Relaxed structures from a DFT study of these cases:
- a Si vacancy with added H near the interface of Si2N2O on Si(001)
- a Si vacancy near the interface of Si2N2O on Si(001)

They can include metastable forms and reference structures, such as a clean host or a free molecule. Learned potentials proposed many of the starting structures, and made any amorphous part.

A periodic cell (H9N50O25Si160, charge -1), relaxed in r2SCAN:
244
Lattice="11.5491 0 0 0 11.5491 0 -0.0578 0.2343 28.0609" pbc="T T T"
O 7.355 7.478 0.102
N 11.322 0.235 0.169
N 3.496 3.332 0.36
Si 9.491 3.911 0.719
Si 6.533 11.485 0.669
Si 1.378 0.334 0.892
Si 5.096 3.697 0.922
Si 5.89 7.629 0.865
Si 1.363 7.766 0.912
Si 9.696 0.096 0.984
Si 10.476 7.801 0.993
Si 2.07 4.019 1.142
Si 1.892 9.805 2.042
Si 5.81 1.805 2.103
Si 9.62 5.863 2.081
Si 5.956 9.642 2.093
Si 9.522 2.058 2.249
Si 5.581 5.705 2.183
Si 9.752 9.669 2.248
Si 1.668 2.081 2.414
Si 1.92 5.975 2.366
Si 7.638 5.801 3.442
Si 3.894 9.746 3.379
Si 3.804 1.906 3.485
Si 7.62 1.978 3.589
Si 11.472 5.76 3.597
Si 7.779 9.609 3.563
Si 0.085 9.734 3.619
Si 11.355 2.028 3.743
Si 3.824 5.916 3.691
Si 3.83 3.867 4.871
Si 7.663 3.925 4.895
Si 7.67 7.691 4.901
Si 11.529 7.745 4.917
Si 3.863 7.882 4.915
Si 3.824 11.581 4.886
Si 7.69 11.568 4.908
Si 11.503 0.06 5.016
Si 11.47 3.932 5.05
Si 1.923 3.875 6.272
Si 5.739 3.919 6.253
Si 9.532 3.918 6.335
Si 9.588 7.722 6.283
Si 1.922 7.763 6.273
Si 5.765 7.782 6.3
Si 1.92 11.6 6.297
Si 5.752 11.592 6.259
Si 9.566 11.575 6.336
Si 5.755 1.99 7.614
Si 1.938 5.804 7.617
Si 5.731 5.822 7.643
Si 1.916 1.976 7.653
Si 9.563 1.977 7.666
Si 9.561 5.822 7.687
Si 9.567 9.64 7.668
Si 1.898 9.674 7.657
Si 5.761 9.7 7.663
Si 3.84 1.997 8.998
Si 7.645 1.978 9.028
Si 11.514 1.984 8.986
Si -0.01 5.799 8.961
Si 3.824 5.786 9.025
Si 7.634 5.786 9.05
Si 3.831 9.686 9.023
Si 7.661 9.674 9.049
Si 11.515 9.66 9.003
Si 0.006 7.705 10.326
Si 3.829 7.725 10.341
Si 11.511 11.61 10.335
Si 3.847 0.095 10.365
Si 3.815 3.871 10.433
Si 11.498 3.903 10.36
Si 7.638 7.721 10.369
Si 7.67 11.618 10.393
Si 7.61 3.852 10.46
Si 9.615 7.702 11.641
Si 1.889 0.142 11.674
Si 5.718 7.64 11.729
Si 1.922 7.752 11.706
Si 9.614 11.64 11.73
Si 1.84 3.93 11.752
Si 9.594 3.87 11.767
Si 5.754 11.617 11.762
Si 5.684 3.745 11.885
Si 9.637 9.636 12.946
Si 5.711 9.611 12.968
Si 1.926 9.749 12.954
Si 1.816 2.019 13.127
Si 9.573 5.836 13.07
Si 1.924 5.861 13.12
Si 9.679 1.968 13.195
Si 5.714 5.726 13.151
Si 5.68 1.818 13.345
H 3.159 2.039 13.779
Si 7.68 9.508 14.205
Si 3.805 9.729 14.335
Si 0.016 9.827 14.275
Si 11.497 5.984 14.398
Si 7.739 1.898 14.523
Si 7.671 5.73 14.476
Si 3.822 5.725 14.562
Si 0.011 2.064 14.698
Si 7.716 11.336 15.592
Si 7.618 7.711 15.73
Si 3.787 7.796 15.699
Si 0 8.004 15.669
Si 3.955 11.499 15.845
Si 7.804 3.85 15.917
Si 0.058 4.205 15.881
Si 11.49 11.508 15.927
Si 3.721 3.945 16.146
Si 9.575 8.209 16.907
Si 5.903 10.661 16.899
Si 1.88 7.907 17.09
Si 5.667 8.156 17.051
Si 5.839 3.683 17.218
Si 9.415 11.108 17.166
Si 1.904 11.164 17.22
Si 9.751 4.406 17.315
Si 1.868 4.716 17.368
O 9.312 0.997 18.003
N 1.946 9.501 17.972
N 1.684 6.38 18.064
N 9.125 9.582 18.054
N 6.083 2.197 18.267
H 10.096 3.349 18.291
O 5.331 7.276 18.438
O 1.498 3.576 18.538
Si 9.777 6.577 18.473
N 1.961 0.703 18.585
N 6.316 4.699 18.631
Si 6.169 0.503 18.71
N 8.267 7.16 19.097
Si 1.748 2.247 19.408
Si 5.514 5.983 19.42
Si 8.864 1.463 19.478
Si 6.648 3.269 19.495
Si 8.306 8.855 19.473
N 4.865 11.228 19.599
Si 3.33 0.377 19.703
Si 1.112 6.599 19.7
N 11.01 7.061 19.672
Si 1.665 9.496 19.673
N 7.512 0.483 19.872
H 7.917 6.68 19.921
O 6.823 9.393 19.935
N 3.384 2.078 19.978
N 8.251 3.019 19.962
N 4.117 5.159 20.012
O 0.081 9.679 20.011
N 2.104 7.956 20.355
O 10.133 1.18 20.45
N 2.518 10.672 20.604
Si 4.131 3.438 20.67
Si 10.848 8.432 20.719
Si 5.517 10.028 20.738
O 5.723 3.137 20.85
N 1.342 5.35 20.8
O 6.276 6.49 20.836
N 0.818 2.509 20.942
N 9.229 8.813 20.945
Si 3.003 5.497 21.249
N 4.731 8.612 21.436
Si 7.499 0.353 21.585
Si 10.856 2.087 21.588
Si 8.437 3.279 21.671
O 10.048 3.512 21.787
Si 1.344 3.926 21.781
Si 3.077 8.157 21.812
N 3.062 3.902 21.884
N 6.031 11.151 21.985
H 7.699 4.455 22.112
Si 5.91 7.47 22.103
O -0.021 8.238 22.19
Si 2.423 10.806 22.277
N 8.715 10.996 22.344
N 8.038 1.789 22.489
N 3.054 6.609 22.526
Si 8.683 9.312 22.482
O 3.613 0.206 22.726
N 7.168 8.494 22.752
O 1.073 11.437 22.852
N 2.599 9.289 22.994
Si 5.137 0.339 23.213
N 10.752 1.443 23.217
Si 9.136 0.737 23.407
N 5.176 2.05 23.391
H 6.05 2.556 23.4
N 0.808 4.278 23.44
N 5.381 6.402 23.467
H 6.777 8.843 23.628
Si 11.099 8.095 23.746
Si 0.809 1.103 23.891
O 7.946 6.073 23.861
N 10.535 6.515 23.933
N 9.729 9.138 23.921
N 2.201 2.137 23.964
Si 3.774 5.991 23.992
Si 3.876 2.621 24.299
N 3.498 4.33 24.449
Si 11.318 5.118 24.424
Si 6.525 5.979 24.609
Si 2.195 9.383 24.646
Si 1.891 3.691 24.668
Si 9.21 5.959 24.817
N 0.88 8.236 24.847
N 5.405 11.364 24.811
N 8.518 11.582 24.906
N 9.871 4.368 25.014
H 1.78 10.715 24.967
H 5.213 10.418 25.113
O 6.549 4.479 25.226
Si 9.201 10.049 25.282
N 3.206 6.798 25.413
O 0.56 0.735 25.456
O 3.456 9.312 25.744
O 6.435 7.121 25.777
N 0.661 5.553 25.881
Si 1.508 7 25.876
N 4.121 2.082 25.97
Si 5.41 0.979 26.066
N 6.855 1.962 26.147
O 8.074 9.206 26.117
O 8.918 6.7 26.236
N 9.785 1.752 26.328
N 1.628 3.256 26.335
O 10.41 10.503 26.283
Si 8.251 0.99 26.369
Si 9.755 3.448 26.442
Si 10.971 0.491 26.544
Si 6.869 3.63 26.597
Si 7.7 7.716 26.604
Si 3.549 7.956 26.652
Si 2.934 2.438 27.142
Si 0.791 4.433 27.259
N 8.363 3.895 27.363
N 1.987 7.685 27.395
O 5.44 11.657 27.454
O 5.773 4.238 27.578
H 10.022 8.178 27.64
N 10.782 3.992 27.695
O 4.716 8.028 27.732
O 2.397 1.017 27.783
N 8.135 0.289 28.002

A periodic cell (H9N50O25Si160, charge -1), relaxed in r2SCAN:
244
Lattice="11.5491 0 0 0 11.5491 0 -0.0578 0.2343 28.0609" pbc="T T T"
O 7.353 7.48 0.099
N 11.329 0.229 0.163
N 3.504 3.326 0.357
Si 9.497 3.909 0.723
Si 6.54 11.483 0.668
Si 1.387 0.33 0.885
Si 5.104 3.693 0.924
Si 5.891 7.627 0.866
Si 1.374 7.763 0.913
Si 9.704 0.093 0.98
Si 10.487 7.798 0.998
Si 2.079 4.017 1.139
Si 1.912 9.805 2.036
Si 5.824 1.803 2.106
Si 9.636 5.86 2.088
Si 5.974 9.638 2.101
Si 5.597 5.702 2.189
Si 9.536 2.053 2.251
Si 9.768 9.668 2.252
Si 1.683 2.076 2.41
Si 1.939 5.972 2.365
Si 3.912 9.745 3.383
Si 3.819 1.902 3.487
Si 7.658 5.798 3.454
Si 7.638 1.972 3.594
Si 11.494 5.758 3.599
Si 7.801 9.6 3.577
Si 0.11 9.737 3.614
Si 11.374 2.025 3.742
Si 3.841 5.913 3.696
Si 3.852 3.863 4.875
Si 7.691 3.917 4.904
Si 0.015 7.75 4.912
Si 7.707 7.682 4.927
Si 3.887 7.879 4.922
Si 3.848 11.58 4.892
Si 7.72 11.564 4.919
Si 11.535 0.059 5.016
Si 11.5 3.928 5.05
Si 1.948 0.051 6.306
Si 1.949 3.87 6.28
Si 5.763 3.914 6.257
Si 9.569 3.909 6.342
Si 9.647 7.719 6.299
Si 1.947 7.761 6.282
Si 5.788 7.778 6.311
Si 5.779 11.588 6.265
Si 9.606 11.573 6.344
Si 5.789 1.987 7.62
Si 1.969 5.8 7.626
Si 1.952 1.974 7.667
Si 9.623 1.973 7.68
Si 5.76 5.813 7.651
Si 9.644 5.808 7.698
Si 9.612 9.643 7.684
Si 1.923 9.674 7.665
Si 5.784 9.699 7.675
Si 0.022 1.967 9.029
Si 3.878 1.994 9.011
Si 7.695 1.99 9.015
Si 0.062 5.731 9.023
Si 3.847 5.776 9.037
Si 7.699 5.828 9.011
Si 0.008 9.653 9.035
Si 3.85 9.685 9.035
Si 7.694 9.687 9.048
Si 0.019 7.673 10.325
Si 3.84 7.719 10.344
Si 3.853 0.096 10.383
Si 7.749 3.909 10.385
Si 7.66 7.74 10.37
Si 0.019 11.602 10.386
Si 7.71 11.634 10.387
Si 0.105 3.827 10.485
Si 3.859 3.861 10.454
Si 9.629 7.703 11.647
Si 5.833 3.911 11.742
Si 1.922 7.661 11.694
Si 5.732 7.698 11.727
Si 5.782 11.639 11.734
Si 9.646 11.639 11.737
Si 1.942 0.115 11.772
Si 9.675 3.878 11.779
Si 2.019 3.731 11.976
Si 1.892 9.65 12.922
Si 9.627 9.637 12.952
Si 5.694 9.662 12.986
Si 5.935 2.014 13.11
Si 1.963 5.793 13.146
Si 5.746 5.793 13.147
Si 9.596 5.845 13.082
Si 9.74 1.97 13.19
Si 2.059 1.765 13.514
H 4.753 2.114 14.01
Si 7.663 9.545 14.209
Si 3.742 9.662 14.311
Si 0.001 9.803 14.277
Si -0.029 5.958 14.405
Si 7.822 1.955 14.525
Si 7.685 5.778 14.486
Si 3.857 5.746 14.575
Si 0.02 2.018 14.737
Si 7.618 11.39 15.579
Si 3.757 7.786 15.702
Si 7.581 7.766 15.745
Si -0.025 7.983 15.67
Si 3.586 11.506 15.699
Si 7.796 3.897 15.926
Si 0.045 4.18 15.89
Si 11.375 11.472 15.944
Si 3.722 3.955 16.097
Si 5.709 10.811 16.783
Si 9.547 8.221 16.91
Si 5.603 8.224 17.048
Si 1.845 7.889 17.091
Si 5.811 3.724 17.204
Si 1.768 11.121 17.234
Si 9.312 11.118 17.16
Si 9.742 4.417 17.32
Si 1.867 4.701 17.349
O 9.275 1.018 17.986
N 1.89 9.473 17.984
N 1.664 6.362 18.058
N 9.081 9.591 18.056
N 6.05 2.238 18.257
H 10.071 3.363 18.305
O 5.298 7.323 18.437
O 1.496 3.568 18.526
Si 9.753 6.583 18.468
N 1.919 0.688 18.578
N 6.293 4.736 18.618
Si 6.11 0.539 18.678
N 8.242 7.156 19.097
Si 1.719 2.237 19.399
Si 5.479 6.014 19.406
Si 8.823 1.481 19.46
Si 6.62 3.304 19.483
Si 8.275 8.852 19.47
N 4.834 11.227 19.579
Si 3.295 0.365 19.687
Si 1.089 6.589 19.693
N 10.99 7.063 19.663
Si 1.636 9.482 19.685
N 7.469 0.496 19.84
H 7.898 6.674 19.921
O 6.794 9.4 19.92
N 3.356 2.068 19.964
N 8.219 3.037 19.953
N 4.086 5.17 19.996
O 0.056 9.68 20.03
O 10.093 1.191 20.433
N 2.082 7.943 20.357
Si 4.101 3.438 20.647
N 2.498 10.662 20.603
Si 10.822 8.425 20.72
Si 5.488 10.032 20.722
O 5.694 3.155 20.835
N 1.313 5.347 20.799
O 6.245 6.502 20.827
N 0.79 2.506 20.93
N 9.201 8.804 20.943
Si 2.978 5.495 21.241
N 4.707 8.616 21.433
Si 7.473 0.354 21.558
Si 10.825 2.088 21.573
Si 8.41 3.284 21.663
O 10.022 3.515 21.78
Si 1.321 3.921 21.774
Si 3.057 8.151 21.81
N 3.039 3.897 21.868
N 6.007 11.154 21.966
H 7.673 4.456 22.115
Si 5.888 7.476 22.1
O -0.043 8.225 22.188
Si 2.405 10.798 22.276
N 8.687 10.996 22.327
N 8.014 1.787 22.47
N 3.04 6.602 22.522
Si 8.66 9.312 22.477
O 3.595 0.191 22.74
N 7.145 8.499 22.75
O 1.055 11.434 22.846
N 2.575 9.28 22.992
Si 5.124 0.335 23.206
N 10.731 1.44 23.201
Si 9.113 0.736 23.391
N 5.16 2.046 23.376
H 6.033 2.555 23.372
N 0.793 4.272 23.437
N 5.369 6.403 23.464
H 6.748 8.857 23.62
Si 11.085 8.095 23.745
Si 0.791 1.104 23.878
O 7.937 6.079 23.86
N 10.524 6.514 23.939
N 9.714 9.142 23.913
N 2.187 2.135 23.955
Si 3.764 5.987 23.986
Si 3.864 2.616 24.288
N 3.487 4.325 24.437
Si 11.308 5.116 24.424
Si 6.516 5.985 24.606
Si 2.184 9.38 24.646
Si 1.881 3.687 24.661
Si 9.199 5.957 24.818
N 0.866 8.235 24.85
N 5.407 11.364 24.805
N 8.51 11.586 24.898
N 9.861 4.367 25.017
H 1.772 10.714 24.965
H 5.213 10.419 25.109
O 6.548 4.486 25.229
Si 9.192 10.053 25.275
O 0.55 0.737 25.443
N 3.199 6.795 25.409
O 3.449 9.308 25.74
O 6.425 7.129 25.773
N 0.657 5.549 25.879
Si 1.501 6.998 25.874
N 4.12 2.079 25.959
Si 5.412 0.979 26.061
N 6.855 1.966 26.145
O 8.069 9.21 26.115
O 8.908 6.7 26.237
N 9.784 1.752 26.329
N 1.63 3.254 26.333
O 10.402 10.505 26.277
Si 8.25 0.992 26.365
Si 9.754 3.447 26.445
Si 10.969 0.49 26.539
Si 6.871 3.634 26.597
Si 7.692 7.72 26.6
Si 3.546 7.952 26.649
Si 2.938 2.437 27.136
Si 0.794 4.43 27.257
N 8.364 3.893 27.369
N 1.985 7.68 27.393
O 5.447 11.659 27.452
O 5.775 4.241 27.579
H 10.031 8.171 27.645
N 10.785 3.989 27.695
O 4.709 8.024 27.736
O 2.402 1.014 27.774
N 8.141 0.288 28

A periodic cell (H9N50O25Si160, charge -1), relaxed in r2SCAN:
244
Lattice="11.5491 0 0 0 11.5491 0 -0.0578 0.2343 28.0609" pbc="T T T"
O 7.354 7.47 0.104
N 11.32 0.231 0.169
N 3.494 3.331 0.36
Si 9.488 3.908 0.718
Si 6.531 11.482 0.672
Si 1.375 0.331 0.894
Si 5.094 3.695 0.922
Si 5.889 7.625 0.866
Si 1.36 7.764 0.91
Si 9.694 0.095 0.984
Si 10.473 7.801 0.99
Si 2.067 4.019 1.141
Si 1.89 9.804 2.04
Si 5.808 1.806 2.104
Si 9.616 5.863 2.076
Si 5.954 9.64 2.093
Si 9.519 2.058 2.248
Si 5.578 5.703 2.184
Si 9.749 9.669 2.245
Si 1.665 2.082 2.414
Si 1.914 5.975 2.367
Si 7.637 5.804 3.44
Si 3.892 9.75 3.376
Si 3.801 1.91 3.485
Si 7.618 1.983 3.589
Si 11.463 5.766 3.597
Si 7.778 9.612 3.562
Si 0.081 9.741 3.615
Si 11.351 2.034 3.742
Si 3.82 5.921 3.689
Si 3.827 3.874 4.87
Si 7.664 3.93 4.894
Si 7.672 7.696 4.898
Si 11.518 7.756 4.913
Si 3.859 7.888 4.913
Si 3.821 11.585 4.884
Si 7.69 11.573 4.906
Si 11.499 0.067 5.012
Si 11.465 3.939 5.049
Si 5.739 3.928 6.249
Si 1.916 0.059 6.292
Si 1.919 3.884 6.268
Si 9.53 3.927 6.34
Si 9.582 7.739 6.289
Si 1.911 7.773 6.261
Si 5.768 7.792 6.291
Si 5.752 11.599 6.254
Si 9.565 11.584 6.335
Si 1.914 1.984 7.646
Si 5.755 1.998 7.607
Si 1.927 5.82 7.605
Si 5.733 5.835 7.634
Si 1.884 9.681 7.646
Si 9.566 1.984 7.668
Si 9.563 5.836 7.688
Si 5.761 9.709 7.658
Si 9.56 9.66 7.681
Si 3.84 2.008 8.987
Si 7.644 1.99 9.025
Si 11.519 1.991 8.991
Si -0.01 5.808 8.966
Si 3.817 5.813 8.998
Si 7.634 5.808 9.046
Si 3.822 9.686 8.997
Si 11.514 9.679 9.012
Si 7.649 9.704 9.063
Si 3.83 0.088 10.331
Si 0.006 7.719 10.326
Si 3.823 7.739 10.33
Si 7.653 0.103 10.422
Si 3.805 3.906 10.392
Si 7.625 3.868 10.447
Si 11.513 3.908 10.366
Si 7.639 7.743 10.369
Si -0.022 11.629 10.354
Si 9.615 7.716 11.643
Si 9.618 0.1 11.736
Si 1.921 0.177 11.694
Si 5.714 7.681 11.718
Si 1.923 7.777 11.705
Si 5.673 3.791 11.83
Si 1.864 3.909 11.758
Si 9.604 3.871 11.767
Si 5.698 11.631 11.764
Si 5.687 9.633 12.992
Si 9.637 9.646 12.953
Si 1.948 9.771 12.964
Si 5.732 5.756 13.118
Si 9.579 5.838 13.061
Si 1.915 5.867 13.095
Si 2.101 2.037 13.152
Si 9.671 1.97 13.201
Si 5.464 1.888 13.285
Si 7.673 9.519 14.203
Si 0.026 9.839 14.269
Si 11.501 5.991 14.393
Si 3.801 9.753 14.392
Si 7.632 1.89 14.507
Si 7.676 5.74 14.462
Si 3.832 5.808 14.509
Si 0.115 2.046 14.655
H 3.324 2.845 15.648
Si 7.663 11.335 15.607
Si 7.612 7.712 15.724
Si 3.791 7.816 15.71
Si 0.001 8.011 15.66
Si 7.81 3.844 15.889
Si 0.047 4.187 15.851
Si 11.509 11.514 15.928
Si 3.958 11.569 15.862
Si 3.768 4.155 16.216
Si 9.574 8.216 16.897
Si 5.851 10.625 16.91
Si 1.874 7.899 17.089
Si 5.675 8.143 17.064
Si 9.406 11.12 17.148
Si 5.896 3.657 17.237
Si 1.938 11.133 17.209
Si 9.749 4.401 17.299
Si 1.798 4.72 17.385
O 9.307 0.999 18.002
N 1.934 9.471 17.983
N 9.122 9.589 18.044
N 1.666 6.362 18.067
N 6.091 2.179 18.271
H 10.085 3.346 18.28
O 5.325 7.238 18.436
O 1.497 3.54 18.519
Si 9.777 6.581 18.46
N 1.961 0.676 18.588
N 6.324 4.678 18.639
Si 6.171 0.471 18.707
N 8.265 7.159 19.086
Si 1.745 2.216 19.408
Si 5.518 5.962 19.43
Si 8.864 1.446 19.482
Si 6.651 3.245 19.511
Si 8.305 8.856 19.464
N 4.867 11.216 19.612
Si 3.329 0.356 19.703
Si 1.104 6.588 19.709
N 11.005 7.052 19.672
Si 1.659 9.481 19.677
N 7.512 0.468 19.876
H 7.923 6.682 19.915
O 6.82 9.38 19.941
N 3.383 2.061 19.976
N 8.253 3.004 19.97
N 4.118 5.136 20.012
O 0.077 9.672 20.024
N 2.098 7.937 20.36
O 10.134 1.161 20.452
N 2.521 10.651 20.608
Si 4.127 3.417 20.674
Si 10.841 8.423 20.721
Si 5.516 10.014 20.745
N 1.34 5.329 20.794
O 6.28 6.471 20.841
N 0.817 2.491 20.939
O 5.72 3.117 20.857
N 9.223 8.804 20.942
Si 3.002 5.479 21.247
N 4.729 8.594 21.438
Si 7.498 0.339 21.589
Si 10.857 2.068 21.589
Si 8.441 3.265 21.679
O 10.053 3.495 21.79
Si 1.342 3.908 21.781
Si 3.075 8.14 21.813
N 3.058 3.885 21.884
N 6.032 11.136 21.993
H 7.704 4.441 22.118
Si 5.91 7.455 22.106
O -0.028 8.222 22.191
Si 2.423 10.789 22.279
N 8.716 10.983 22.346
N 8.039 1.776 22.494
N 3.052 6.59 22.524
Si 8.68 9.299 22.482
O 3.612 11.738 22.733
N 7.167 8.479 22.754
O 1.073 11.423 22.853
N 2.597 9.271 22.995
Si 5.136 0.326 23.218
N 10.753 1.427 23.219
Si 9.136 0.723 23.411
N 5.173 2.037 23.393
H 6.048 2.542 23.407
N 0.806 4.264 23.439
N 5.378 6.39 23.469
H 6.781 8.821 23.635
Si 11.095 8.083 23.748
Si 0.81 1.088 23.894
O 7.943 6.061 23.864
N 10.531 6.503 23.934
N 9.726 9.127 23.922
N 2.199 2.125 23.965
Si 3.772 5.978 23.993
Si 3.873 2.609 24.302
N 3.494 4.318 24.449
Si 11.316 5.105 24.423
Si 6.523 5.967 24.612
Si 2.193 9.369 24.647
Si 1.888 3.679 24.668
Si 9.208 5.947 24.819
N 0.876 8.225 24.849
N 5.402 11.353 24.817
N 8.515 11.57 24.908
N 9.869 4.356 25.014
H 1.779 10.703 24.965
H 5.209 10.407 25.12
O 6.544 4.466 25.225
Si 9.198 10.038 25.284
N 3.204 6.788 25.412
O 0.56 0.722 25.458
O 3.454 9.301 25.744
O 6.433 7.108 25.779
N 0.66 5.542 25.879
Si 1.506 6.989 25.877
N 4.12 2.074 25.972
Si 5.408 0.97 26.07
N 6.852 1.952 26.147
O 8.07 9.194 26.117
O 8.917 6.689 26.238
N 9.783 1.742 26.326
N 1.625 3.246 26.336
O 10.407 10.493 26.286
Si 8.248 0.981 26.37
Si 9.753 3.437 26.442
Si 10.969 0.481 26.545
Si 6.866 3.62 26.598
Si 7.698 7.705 26.606
Si 3.547 7.946 26.653
Si 2.933 2.434 27.145
Si 0.789 4.425 27.258
N 8.361 3.886 27.361
N 1.985 7.675 27.395
O 5.436 11.651 27.459
O 5.772 4.233 27.577
H 10.019 8.178 27.637
N 10.78 3.984 27.694
O 4.714 8.021 27.731
O 2.397 1.013 27.788
N 8.132 0.284 28.004

A periodic cell (H9N50O25Si160, net moment 1 μB), relaxed in r2SCAN:
244
Lattice="11.5491 0 0 0 11.5491 0 -0.0578 0.2343 28.0609" pbc="T T T"
O 7.355 7.472 0.111
N 11.322 0.237 0.175
N 3.497 3.335 0.364
Si 9.488 3.915 0.721
Si 6.533 11.486 0.675
Si 1.378 0.337 0.895
Si 5.097 3.701 0.923
Si 5.89 7.629 0.87
Si 1.363 7.771 0.914
Si 9.696 0.101 0.989
Si 10.477 7.808 0.991
Si 2.071 4.025 1.144
Si 1.897 9.811 2.038
Si 5.813 1.811 2.103
Si 9.62 5.87 2.077
Si 5.96 9.645 2.096
Si 5.582 5.708 2.186
Si 9.754 9.674 2.248
Si 9.523 2.065 2.25
Si 1.67 2.087 2.414
Si 1.922 5.982 2.367
Si 7.642 5.809 3.439
Si 3.897 9.756 3.375
Si 3.807 1.916 3.483
Si 7.622 1.988 3.588
Si 11.472 5.771 3.592
Si 7.784 9.617 3.563
Si 0.091 9.747 3.611
Si 11.357 2.04 3.74
Si 3.826 5.926 3.69
Si 3.829 0.043 4.881
Si 3.833 3.878 4.867
Si 7.67 3.935 4.891
Si 7.679 7.699 4.898
Si 11.534 7.761 4.904
Si 3.867 7.895 4.909
Si 7.697 11.578 4.904
Si 11.51 0.072 5.008
Si 11.475 3.945 5.044
Si 5.745 3.934 6.245
Si 1.925 0.065 6.288
Si 5.759 0.056 6.251
Si 1.927 3.89 6.265
Si 9.54 3.932 6.33
Si 9.601 7.742 6.273
Si 1.923 7.78 6.259
Si 5.772 7.798 6.289
Si 9.576 11.589 6.328
Si 1.923 1.991 7.642
Si 5.765 2.005 7.601
Si 1.939 5.825 7.601
Si 5.739 5.84 7.629
Si 1.898 9.688 7.644
Si 9.581 1.991 7.658
Si 9.584 5.842 7.673
Si 5.768 9.715 7.654
Si 9.575 9.659 7.662
Si -0.019 1.995 8.987
Si 3.849 2.016 8.981
Si 7.659 2 9.01
Si 0.005 5.806 8.962
Si 3.825 5.818 8.999
Si 7.655 5.829 9.019
Si 3.832 9.697 9.002
Si 7.668 9.701 9.039
Si 11.523 9.675 9
Si 3.844 0.106 10.335
Si 0.007 7.717 10.316
Si 3.829 7.746 10.329
Si 11.524 11.626 10.337
Si 7.684 0.099 10.385
Si -0.014 3.906 10.371
Si 3.821 3.905 10.393
Si 7.667 3.896 10.407
Si 7.649 7.752 10.358
Si 9.619 7.721 11.636
Si 1.915 0.144 11.68
Si 9.624 0.1 11.728
Si 5.724 7.699 11.709
Si 1.92 7.758 11.691
Si 5.742 11.634 11.73
Si 1.891 3.913 11.779
Si 5.727 3.862 11.781
Si 9.62 3.889 11.761
Si 9.633 9.65 12.948
Si 1.914 9.745 12.95
Si 5.707 9.653 12.979
Si 1.881 1.994 13.137
Si 5.743 5.788 13.123
Si 1.918 5.87 13.111
Si 9.581 5.853 13.062
Si 5.738 1.952 13.162
Si 9.684 1.981 13.181
Si 7.676 9.529 14.207
Si 3.786 9.707 14.332
Si 0.009 9.833 14.278
Si 11.497 5.994 14.397
Si 7.708 1.921 14.527
Si 3.839 5.81 14.514
Si 7.681 5.76 14.468
Si 0.043 2.051 14.702
H 3.351 2.853 15.642
Si 7.67 11.353 15.598
Si 7.612 7.731 15.732
Si 3.777 7.817 15.724
Si -0.014 8.008 15.67
Si 7.816 3.875 15.907
Si 0.033 4.204 15.869
Si 11.462 11.503 15.939
Si 3.854 11.36 15.959
Si 3.773 4.163 16.229
Si 9.565 8.223 16.916
Si 5.884 10.655 16.928
Si 1.849 7.899 17.103
Si 5.667 8.156 17.066
Si 5.897 3.674 17.249
Si 9.381 11.125 17.17
Si 9.744 4.416 17.323
Si 1.838 11.122 17.268
Si 1.793 4.723 17.398
O 9.292 1.01 18.01
N 1.89 9.467 18.003
N 1.656 6.366 18.075
N 9.106 9.596 18.056
N 6.086 2.195 18.277
H 10.082 3.349 18.29
O 5.318 7.252 18.432
O 1.484 3.542 18.522
Si 9.768 6.59 18.48
N 1.93 0.683 18.609
N 6.322 4.695 18.644
Si 6.16 0.496 18.736
N 8.253 7.166 19.095
Si 1.727 2.228 19.429
Si 5.508 5.977 19.438
Si 8.857 1.46 19.495
Si 6.647 3.263 19.521
Si 8.293 8.86 19.484
N 4.854 11.225 19.614
Si 3.314 0.362 19.719
Si 1.095 6.593 19.725
N 10.997 7.06 19.683
Si 1.64 9.48 19.706
N 7.504 0.481 19.886
H 7.907 6.687 19.922
O 6.806 9.392 19.937
N 3.373 2.069 19.971
N 8.248 3.018 19.978
N 4.108 5.145 20.01
O 0.06 9.678 20.043
N 2.09 7.94 20.371
O 10.13 1.173 20.456
N 2.51 10.654 20.618
Si 4.119 3.424 20.677
Si 10.828 8.427 20.741
N 1.334 5.332 20.802
O 6.271 6.485 20.843
Si 5.506 10.021 20.756
O 5.711 3.127 20.859
N 0.809 2.5 20.951
N 9.209 8.805 20.956
Si 2.997 5.485 21.255
N 4.721 8.6 21.441
Si 7.493 0.346 21.603
Si 10.848 2.075 21.602
Si 8.435 3.275 21.693
O 10.047 3.505 21.797
Si 1.337 3.915 21.798
Si 3.071 8.145 21.828
N 3.054 3.89 21.887
N 6.025 11.145 21.996
H 7.694 4.45 22.128
Si 5.902 7.462 22.118
O -0.033 8.227 22.204
Si 2.417 10.795 22.292
N 8.712 10.99 22.352
N 8.035 1.782 22.501
N 3.049 6.594 22.531
Si 8.671 9.307 22.499
O 3.608 0.202 22.723
N 7.156 8.49 22.763
O 1.067 11.431 22.86
N 2.595 9.278 23.006
Si 5.129 0.336 23.224
N 10.748 1.434 23.227
Si 9.133 0.728 23.422
N 5.168 2.047 23.392
H 6.047 2.545 23.43
N 0.802 4.27 23.447
N 5.375 6.395 23.473
H 6.77 8.826 23.648
Si 11.091 8.09 23.762
Si 0.807 1.096 23.903
O 7.941 6.07 23.866
N 10.529 6.51 23.942
N 9.719 9.132 23.933
N 2.196 2.133 23.969
Si 3.77 5.983 24.002
Si 3.871 2.616 24.309
Si 11.312 5.112 24.431
N 3.491 4.324 24.453
Si 6.522 5.973 24.617
Si 1.886 3.686 24.678
Si 2.191 9.377 24.66
Si 9.204 5.952 24.824
N 5.395 11.361 24.819
N 0.873 8.233 24.859
N 8.51 11.575 24.916
N 9.866 4.361 25.018
H 1.78 10.713 24.971
H 5.21 10.414 25.123
O 6.545 4.471 25.226
Si 9.194 10.044 25.295
N 3.203 6.797 25.417
O 0.56 0.728 25.466
O 6.43 7.115 25.783
O 3.453 9.309 25.753
N 0.662 5.546 25.883
Si 1.506 6.995 25.884
N 4.12 2.081 25.976
Si 5.407 0.975 26.076
O 8.066 9.201 26.126
N 6.851 1.958 26.152
O 8.913 6.694 26.243
N 9.783 1.747 26.33
N 1.625 3.249 26.344
O 10.405 10.5 26.292
Si 8.247 0.988 26.377
Si 9.753 3.442 26.447
Si 10.969 0.488 26.552
Si 6.866 3.627 26.602
Si 7.695 7.709 26.612
Si 3.548 7.952 26.659
Si 2.934 2.438 27.15
Si 0.789 4.429 27.264
N 8.36 3.891 27.367
N 1.987 7.679 27.401
O 5.439 11.654 27.462
O 5.772 4.244 27.579
H 10.022 8.182 27.639
N 10.78 3.989 27.698
O 4.715 8.027 27.738
O 2.401 1.016 27.79
N 8.134 0.291 28.01
